Crystal; Space group; System; Theory; Shear modulus μ [GPa]; Young's modulus E [GPa]; observed
monoclinic Na₂B₂S₅; C2/c; -; DFT (PBE); 2.4; 7; -
hexagonal RbBaBi; P6₃/mmc; -; r2SCAN+rVV10; 15; 37; -
cubic tricadmium diarsenide; Pn3̄m; -; r2SCAN+rVV10; 18; 48; Cd3As2 (I41/acd): Young's modulus 43.6 GPa (polycrystal, ultrasonic wave velocities)
tetragonal BaZn₂GeAs; I4mm; -; r2SCAN+rVV10; 23; 60; -
spinel Y₂CdSe₄; -; -; DFT (r2SCAN); 20; 53; -
tetragonal UO₂(OH); I4/m; -; r2SCAN+U; 37.2; 89.3; -
hexagonal LuCuSn; P6₃mc; -; DFT (r2SCAN); 61; 149; -
rhombohedral Pb₂Sn₃Te₅; R3̄m; -; DFT (r2SCAN); 28.9; 71; -
TaV2N3; P-6m2; -; DFT (r2SCAN); 258.8; 622; -
cubic thallic fluoride; Fd3̄m; -; DFT (r2SCAN); 14; 36; -
rhombohedral chromic arsenite; R3̄; -; r2SCAN+rVV10; 31; 78; -
tetragonal YCuZnSi₂; I4̄m2; -; DFT (PBE); 48; 125; -
Ca3TlN; Pm-3m; -; DFT (r2SCAN); 37.5; 91; -
trigonal Li₆YBi₃; P3̄m1; -; DFT (r2SCAN); 27; 64; -
hexagonal WRe₆B₃; P6₃mc; -; DFT (r2SCAN); 152; 401; -
tetragonal Ni₃Sb; I4/mmm; without spin polarization; DFT (r2SCAN); 56.4; 154; -
rhombohedral Yb₂AsI; R3̄m; -; DFT (r2SCAN); 26.8; 64; -
scheelite-type yttrium chromate(V); -; -; r2SCAN+U; 62; 164; -
tetragonal Pt₅AgP; P4/mmm; -; DFT (r2SCAN); 57; 158; -
orthorhombic HfCo₂P₂; Pnma; -; DFT (r2SCAN); 96; 248; -
Rb2Ag3InTe4; P42/mcm; -; r2SCAN+rVV10; 7; 19; -
trigonal Tl₂GeTeO₆; P3̄1c; without spin polarization; r2SCAN+rVV10; 28.7; 70.1; -
LaIrTe; Pnma; no spin; DFT (r2SCAN); 27.5; 75.2; -
VCrBeB2; P42/mnm; no spin; DFT (r2SCAN); 98.6; 262; -
monoclinic Tl₄Ca₃O₉; C2/m; -; DFT (r2SCAN); 43.5; 117; -
tetragonal Cs₂HgSnPo₄; I4̄2m; -; r2SCAN+rVV10; 8; 21; -
tetragonal ScAu₄; I4/m; -; DFT (PBE); 41; 111; -
rhombohedral KLaO₂; R3̄m; -; r2SCAN+rVV10; 40; 102; -
tetragonal Y₂CoGa₈; P4/mmm; -; DFT (r2SCAN); 51.8; 129; -
orthorhombic YSbTe; Pnma; -; DFT (r2SCAN); 39; 96; -
monoclinic Lu₂CoRhO₆; P2₁/c; -; r2SCAN+U; 96; 253; -
tetragonal TaZnGa; P4₁22; -; DFT (r2SCAN); 115; 282; -